| Compound | Symmetry | System | Method | Remark | Result |
|---|---|---|---|---|---|
| Hf4SnC2Bi | P-6m2 | neutral O interstitial, 32-atom cell, from the pure elements | MS-B86bl | doubtful: it includes the strain energy of another functional's geometry | formation energy E$_f$ -1.97 eV |
| monoclinic La$_3$LuO$_6$ | #6 | substitutional N on the O site (N$_{\mathrm{O}}$) (site 1 of 6), substitution level 1/18 | TM | doubtful: it includes the strain energy of another functional's geometry | substitution energy E$_{sub}$ 5.33 eV |
| SrCoGe2O6 | C2/c | - | PET-OMat-S (machine-learned potential) | - | bulk modulus 93 GPa |
| trigonal K$_3$Cl$_2$I | #164 | - | HSE06 | - | a 4.661 Å; c-axis length 11.51 Å; density 2.417 g cm⁻³; average nearest-neighbor distance 3.264 Å; minimum distance between any two atoms 3.218 Å |
| tetragonal Sc$_4$NiCu$_3$ | #123 | (110) face, 11.2 Å thick film | HISS | doubtful: it includes the strain energy of another functional's geometry | γ$_{surf}$ 1.37 J/m² |
| wurtz-stannite Ag$_2$CdGeS$_4$ | - | substitutional Sn on the Ge site (Sn$_{\mathrm{Ge}}$), substitution level 1/4 | LDA | doubtful: it includes the strain energy of another functional's geometry | substitution energy E$_{sub}$ 0.00 eV |
| monoclinic Rh$_5$Cu | #12 | (110) face, 13.6 Å thick film | BEEF-vdW | doubtful: it includes the strain energy of another functional's geometry | γ$_{surf}$ 2.30 J/m² |
| rhombohedral Na$_3$HgF$_6$ | #146 | neutral Na vacancy (V$_{\mathrm{Na}}$) (site 1 of 3), vs. pure elements, 30 atoms/cell | HSE06 | doubtful: it includes the strain energy of another functional's geometry | formation energy E$_f$ 6.37 eV |